First-principles data

Calculations on CH3O adsorbed on Mo(321) precovered with 6.3 I per nm² (1.11 nm² cell) with rev-vdW-DF2 (remark: this method missed its lab check on clean surfaces) yield an E_form (ref. CH₄(g), H₂O(g), H₂(g)) of -0.17 eV and a change in adsorption energy relative to the clean surface (positive = weaker binding) of 0.66 eV.
Calculations on the cleavage of the B–O bond in the borosilicate glass model cluster B(OH)F–OSi(OH)₃ by aqueous H₃PO₄ in the presence of H₃O⁺ (3 extra explicit H2O, [preassociated etchant] = 1 M, associative mechanism) with ωB97M-V/SMD//B3LYP-D4 (remark: this method missed its lab check) yield a Gibbs free energy of the reactant complex relative to the separated reactants at 25 °C of 24.1 kJ/mol, a first transition-state free energy referenced to the reactants at infinite separation (boron–oxygen bond formation, 25 °C) of 39.4 kJ/mol, a free energy ΔG of the reaction intermediate referenced to infinitely separated reactants (adduct, 25 °C) of 22.1 kJ/mol, a free-energy change from the separated reactants to the second transition state (B–O bond scission accompanied by hydrogen transfer) at 25 °C of 53.0 kJ/mol and a Gibbs free energy of the product complex relative to the separated reactants at 25 °C of 34.3 kJ/mol.
With rev-vdW-DF2, we obtain for CH₃C(CH₃)N(ads) → CH₃C(CH₂)N(ads) + H(ads) on Al/Cu-terminated η2-CuAl(001) in the b < c < a axis setting a C–H distance in the transition state, breaking bond of 1.82 Å, a TS imaginary mode frequency with a frozen slab (absolute value) of 454 cm^-1, a q_Bader(ads) at the TS of -1.69 e and a ZPE correction to the forward barrier of -0.18 eV.
With LAK on r²SCAN geometries, we obtain for an O atom (bonded to 3 In; 2.83 Å from the defect) at an O vacancy holding one H (charge -1; as H on metal; the missing O was bonded to 4 In; nearest metals In at 1.9 Å, In at 1.9 Å, In at 2.2 Å, In at 2.7 Å and In at 3.9 Å) in amorphous In-Ga-Zn oxide (In:Ga:Zn = 4:1:1) (remark: such values missed their lab check; a learned potential made the glass; it may ionize in a larger cell; metals trap two of the electrons, and in HSE06 such forms are almost never as stable as charge +1) a ¹⁷O QCC (C_Q) of 4.76 MHz.
With rev-vdW-DF2, we obtain for W(CH₃)Br₄ on W(110) (remark: some starts fell apart, so it may be short-lived) a shortest bond between an W atom of the adsorbate and an W atom of the surface of 2.69 Å, a shortest adsorbate-to-substrate Br–W bond distance of 2.56 Å, a shortest adsorbate-to-substrate C–W bond distance of 2.26 Å, a longest W-Br bond length in the adsorbate of 2.78 Å, a W–C bond length in the adsorbate of 2.37 Å and a W–H bond length in the adsorbate of 2.02 Å.
Calculations on solid Zr(C8H14NO2)2(NEt2)2 (C8H14NO2 has SMILES COCCN=C(C)C=C(C)[O-]) (molecular crystal, space group P21/c, 4 formula units per primitive cell) with rev-vdW-DF2 yield a mass density of 1.306 g/cm3 and a lattice repeat distance along the unique axis of 11.291 Å.
With r²SCAN+rVV10, we obtain for Ge(110) with 1 ML on-top H (one per top Ge) and 26.5 O/nm² adsorbed (1.36 nm² surface cell) (remark: a rebuilt layer, which a real surface needn't reach) a broken back-bond count per simulation cell of 25.
Calculations on substitutional In in diamond (C) (charge 0, spin 1/2, about C3v symmetry, nucleus: C with 3 C at 1.49 to 1.51 Å and 1 In at 1.89 Å, 3.11 Å from the atom with the most spin, mean of 3 alike) with r²SCAN on HSE06 geometries yield a local spin population from Voronoi analysis of 0.040 electrons.
With PBEsol on HSE06 geometries, we obtain for an O vacancy (charge +2; 6.6 Å into the amorphous HfO2 from the interface; nearest its centre are O at 1.9 Å, Hf at 2.1 Å and Hf at 2.4 Å) in a stack of Si(001)–HfO₂ interface (remark: atoms' shifts narrowly missed their lab check; one small model of the interface) a defect-induced O 1s core-level binding energy shift (initial-state approximation, single atom at 3.2 Å from the defect centre, higher-valued of 2 groups there) of 0.27 eV, a defect-induced initial-state ΔEB(O 1s) for one atom at a distance of 3.4 Å from the defect center of 0.31 eV, a defect-induced initial-state ΔEB(Hf 4f) for one atom at a distance of 3.5 Å from the defect center of 0.13 eV, a defect-induced initial-state ΔEB(Hf 4f) for one atom at a distance of 3.6 Å from the defect center of 0.66 eV and a defect-induced initial-state ΔEB(O 1s) for one atom at a distance of 3.7 Å from the defect center of 0.37 eV.
With PBEsol ΔSCF on r²SCAN+rVV10 geometries, we obtain for an Al atom (in CH4Al; bonded to H and C, and to 2 O of the surface) of the adsorbed product of the step O-AlMe(OiPr)* → O-AlHMe* + Me2C=O (earlier: AlMe2(OiPr) monomer binds at O-H and loses Me as CH4) on α-cristobalite SiO2(101) with 4.9 single silanols per nm² (coverage 0.61 per nm²) (remark: its lab check passed, but had no case like this; its calibration, in a metal, may not carry over; the product may have lower forms) an Al 2p3/2 binding energy (referenced to the vacuum level of the adsorbate-free surface, calibrated to one measured line) of 79.21 eV.
Calculations on the gas-phase dissociation AlMe2(NC4H8)⁺ → AlMe2⁺ + NC4H8 (ligand: pyrrolidino) with ωB97M-V//ωB97X-D3(BJ) (remark: not checked against measurements) yield a fragmentation energy at 0 K of 2.68 eV.
With ωB97M-V//r²SCAN+rVV10, we obtain for the reaction Mg* + CH3CN(g) → Mg(CH3CN)* at a top Mg atom (originally bonded to 5 F) on MgF2(110) (1.58 nm² cell) (remark: not checked against measurements) a ligand uptake energy (negative = exothermic) of -1.22 eV.
With HSE06 ΔSCF, we obtain for a Zr atom (bonded to 6 O at 2.03 to 2.29 Å and 1 H at 2.15 Å; bonded to the added H; 1.1 Å into the orthorhombic Hf0.5Zr0.5O2 from the interface) at interstitial H (charge -1; 0.4 Å into the amorphous SiO2 from the interface) in a stack of (100)-oriented orthorhombic Hf₀.₅Zr₀.₅O₂ on amorphous SiO₂ (remark: atoms' shifts narrowly missed their lab check; one small model of the interface; the alloy is an ordered stand-in) a ΔBE Zr 3d vs. the mean reference line in pristine orthorhombic Hf₀.₅Zr₀.₅O₂ of -0.26 eV.
Calculations on the reaction Ni(tmeda)Cl2* + H* → Ni(tmeda)Cl* + HCl* on Ni/Si-terminated NiSi(111) precovered with 2.6 H per nm² (1.54 nm² cell, tmeda: tetramethylethylenediamine) with optB88-vdW//rev-vdW-DF2 (remark: the same calculation in rev-vdW-DF2 missed its lab check on clean surfaces' barriers; an adsorbed state may be short-lived; the layer rearranges into a higher form than its reference, and a lower one may exist) yield an activation barrier with respect to the separately adsorbed reactants of 1.30 eV.
Calculations on monoclinic (P21/c) ZrO2 with Na on 6.25% of the cation sites and compensating vacancies on 4.69% of the O sites (stress-free, one quasi-random Zr30Na2O61 cell) with DFT (PBEsol) (remark: not checked against measurements) yield a relative energy (polar Pca2_1 phase = 0) of -54.3 meV per formula unit.
With DFT (r2SCAN), we obtain for an O atom (of a hydroxyl; neighbours In at 2.03 Å (which has 4 O), In at 2.17 Å (6 O); H at 0.969 Å; 0.97 Å from the defect) at interstitial H (charge +1; as a hydroxyl; nearest metals In at 2.4 Å, In at 2.4 Å, In at 3.0 Å, Ga at 3.1 Å and Ga at 3.1 Å) in amorphous In-Ga oxide (In:Ga = 2:1) (remark: not checked against measurements; a learned potential made the glass; without the cell's charged background, about 0.2 eV higher per unit of positive charge; with the core hole its sign may differ) an initial-state O 1s binding energy relative to the average for oxygen in the defect-free film of 0.20 eV and an initial-state O 1s core-level binding energy shift relative to the same atom in the defect-free structure of 0.05 eV.
Calculations on a metal with a share of the trapped electrons at an O vacancy holding one H (charge -1; with two electrons trapped on metals) in InGaZnO₄ (amorphous) with HSE06 ΔSCF on r²SCAN geometries (remark: not checked against measurements; a learned potential made the glass; without the cell's charged background, about 0.2 eV higher per unit of positive charge; most sites may ionize in a larger cell; some sites aren't minima in HSE06; some sites include a lasting rearrangement of the glass; most sites are probably less stable than at charge +1) yield an average In 3d chemical shift for indium bonded to 5 O (8 sites, relative to the mean indium binding energy in the defect-free film) of -0.50 eV.
With rev-vdW-DF2 on r²SCAN+rVV10 geometries, we obtain for the reaction C=C + HCl → C(Cl)-CH of one molecule with one C=C bond in a-C:H (36 at.% H, C₉₆H₅₄) (at one 1.34 Å bond picked for a low transition state, with the attacked C bonded to 3 C, and the double bond's other C to 1 H and 2 C at angles of 110° and 126° to the bond) (remark: the same calculation in r2SCAN+rVV10 missed its lab check on reaction energies; the glass is a bond-switching model) a net reaction energy E_rxn (reference: molecule in vacuum and empty glass matrix, negative values favorable) of -0.57 eV.
Calculations on the band of the antisymmetric deformation of CH3 bonded to C (mixed with the antisymmetric deformation of CH3 bonded to N; 12 modes per cell) at the reacting site after the step N-H* + Mo(NtBu)2(NMe2)2 → N-Mo(NtBu)2(NMe2)* + HNMe2 on β-Si3N4(0001) with 6.0 NH2 and 6.0 NH per nm² (1.5 nm² cell) with DFT (PBEsol) (remark: not checked against measurements; the product may have lower forms) yield a surface-normal component of the infrared intensity per cell of 9.2 km/mol.
Calculations on the reaction of Si(OH)F₂-NHSiH₃ (Si3N4 cluster model) with two HF in water to break the Si–N bond (3 extra explicit H2O, [preassociated etchant] = 1 M, associative mechanism) with ωB97M-V/SMD//B3LYP-D4 (remark: this method missed its lab check; ωB97M-V's Si-N barriers are far below those from measured etch rates) yield a largest free energy barrier at 25 °C measured from the reactants or any preceding minimum of 39.0 kJ/mol and a common logarithm of the transition-state theory (TST) rate per bond per second with 1 molar pre-associated etchant at 25 °C of 6.0.
Calculations on the F-decorated V_O near the interface of SiO₂ on the polar faces of 4H-polytype SiC (2.6 Å into the amorphous SiO₂ from interface 1, the Si face (0001) of 4H-SiC against SiO₂) with DFT (r2SCAN) (remark: one site in one model; not checked against measurements) yield a binding energy (positive if bound) relative to interstitial F 3.2 Å into the amorphous SiO2 (Fermi level at the VBM of 4H-SiC) of 4.70 eV.
Calculations on the gas-phase protolysis Ti(CH3)2Cp2 + HCl → Ti(CH3)2CpCl + CpH with ωB97M-V//ωB97X-D3(BJ) (remark: this method missed its lab check on activation energies; a lower saddle may exist) yield a 298 K activation enthalpy for the singlet channel measured from the separated-reactant asymptote of 137.2 kJ/mol.
With DFT (r2SCAN), we obtain for an O atom (bonded to 2 In and 1 Ga; 2.98 Å from the defect) at an O vacancy holding one H (charge +1; as H on metal; the missing O was bonded to 1 In and 2 Ga; nearest metals Ga at 1.9 Å, Ga at 1.9 Å, In at 2.4 Å, In at 3.4 Å and Ga at 3.5 Å) in amorphous In-Ga oxide (In:Ga = 1:1) (remark: such values missed their lab check; a learned potential made the glass) a ¹⁷O QCC (C_Q) of 5.39 MHz and an electric field gradient asymmetry parameter of 0.61.
With HSE06-D3(BJ)//r²SCAN+rVV10, we obtain for the etch step (*C)SiH3 + *Si-H → *C-*Si + SiH4(g), where the two that stay were already bonded before the step (SiH4 leaving, with a neighbour's H; once the site has reacted with 2 H2) on 4H-SiC(0001) with a monolayer of H (one on each outermost Si atom) (0.98 nm² surface cell) (remark: on the hexagonally stacked one of this polytype's two terraces) a calculated pre-reaction bandgap of the thin slab with surface states of 3.41 eV, a vacuum-aligned HOMO level of the starting slab of -6.41 eV, a lowest unoccupied level of the slab relative to the vacuum level before reaction of -2.99 eV and a calculated electronic gap of the thin slab model at the TS geometry, counting surface states of 2.82 eV.
Calculations on interstitial Ar in Ta₂N in P3̄1m (at 1 bar Ar, assuming no compound formation) with RPBE on rescaled r²SCAN geometries (remark: not checked against measurements; the lowest interstitial has a host atom off its site, which may take a high barrier to reach; in the undisturbed crystal it would dissolve less, bind to vacancies more strongly and perhaps move faster) yield a common logarithm of the equilibrium Ar-to-host atom ratio in solid solution at 100 °C of -171.0, a common logarithm of the equilibrium Ar-to-host atom ratio in solid solution at 400 °C of -98.0 and a common logarithm of the equilibrium Ar-to-host atom ratio in solid solution at 800 °C of -64.1.
Calculations on the reaction Al(CH3)3* → Al(CH3)2* + CH3* on Al-terminated RuAl(100) precovered with 1.9 chd per nm² (1.61 nm² cell, chd: 1,3-cyclohexadiene) with optB88-vdW//rev-vdW-DF2 (remark: the same calculation in rev-vdW-DF2 missed its lab check on clean surfaces' barriers; the clean surface's cell may differ in width) yield a transition-state energy relative to that on the clean surface, both referenced to the gas phase of -0.17 eV.
Calculations on the transition state of the gas-phase ligand exchange Rh(hfac)(CO)2 + SiH2Cl2 → RhH(CO)2 + SiHCl2OC(CF3)(CHC(CF3)(O)) (singlet path; hfac: hexafluoroacetylacetonate) with ωB97X-D3(BJ) yield a Rh···O separation in the bond undergoing cleavage of 2.15 Å, a Rh-O Mayer bond order (breaking bond) of 0.21, a Si···H separation in the bond undergoing cleavage of 1.67 Å, a Si-H Mayer bond order (breaking bond) of 0.44, a length of the developing rhodium–hydrogen bond of 1.68 Å and a Mayer bond order of the forming Rh-H bond of 0.47.
Calculations on gaseous TeCl(NiPr2) (name: chloro(diisopropylamido)tellurium) with ωB97M-V//ωB97X-D3(BJ) (remark: the ion is at best metastable) yield a change in cation energy upon geometry optimization from the neutral structure of -0.46 eV.
Calculations on Nb on Zr's site in monoclinic ZrO2 in P21/c (net spin 0 μB at charge +1 and 1 μB at charge 0) with HISS yield a ΔQ (+1/0) of 1.25 amu^½ Å and a max. atomic displacement, +1/0 of 0.12 Å.
With rev-vdW-DF2, we obtain for the transition state for diffusion of C into the Ti(0001) surface (1.9 C atoms/nm², between its most stable site up to 2.15 Å deep and that 2.15 to 4.3 Å deep) (remark: magnetic, but relaxed without spin; a whole plane shifted sideways, so it may depend on the slab's size) a C local-mode frequency, lower of two normal to the migration path, host frozen of 526 cm^-1 and a C vibrational frequency (higher of two transverse modes, frozen lattice) of 646 cm^-1.
Calculations on the etch step (*Ge)(*Si)GeCl2 + H(g) → (*Ge)GeHCl2 + *Si• (H• breaking the Ge-Si back bond, from the Ge side; once the site has reacted with 1 Cl2) on Cl-terminated Si₀.₅Ge₀.₅(100)-(2×1) with one Cl per dimer atom (at a site with one Ge that starts bonded to Cl at 2.18, Cl at 2.27, Si at 2.44 and Ge at 2.52 Å, whose 2.44 Å bond breaks, 1.22 nm² cell) with r²SCAN+rVV10 (remark: includes the strain of a crowded layer; its k-points omit Γ, so the gap may be too wide; one random arrangement of the alloy) yield a vacuum-aligned HOMO level of the starting slab of -6.28 eV and a lowest unoccupied level of the slab relative to the vacuum level before reaction of -4.85 eV.
With r²SCAN+rVV10, we obtain for the ligand transfer O* + BBr3 → O-BBr2* + Br*, which hands Br to a top Hf atom (originally bonded to 5 O) on clean amorphous HfO₂ surface (1.19 nm² surface cell) (remark: not checked against measurements; no saddle was found; one patch of a glass that a learned potential made; the barrier from the intact adsorbed state is unknown) an ETS − EIS of 0.00 eV.